DFT results

Within ωB97M-V//ωB97X-D3(BJ), the gas-phase ion-pair formation e⁻ + GeF(hmds) → Ge(hmds)⁺ + F⁻ + e⁻ (hmds: bis(trimethylsilyl)amido) (remark: not checked against measurements) is found to have a thermochemical threshold Eth(0 K) of 7.87 eV. An In atom (with a share of the trapped electrons; neighbours O at 2.09, 2.18, 2.23 and 2.42 Å; nearest metal Ga at 2.58 Å; 3.24 Å from the defect) at an O vacancy holding one H (charge -1; as H on metal; the missing O was bonded to 3 Ga; nearest metals Ga at 1.7 Å, Ga at 1.8 Å, Ga at 2.2 Å, In at 3.2 Å and Ga at 3.4 Å) in amorphous In-Ga mixed oxide with a molar In-to-Ga ratio of 1:5 was studied in LAK ΔSCF on r²SCAN geometries (remark: not checked against measurements; a learned potential made the glass; metals trap two of the electrons, and in HSE06 such forms are almost never as stable as charge +1; without the cell's charged background, about 0.2 eV higher per unit of positive charge), where its In 3d core-level binding energy shift relative to the In average in the defect-free film equals -0.30 eV.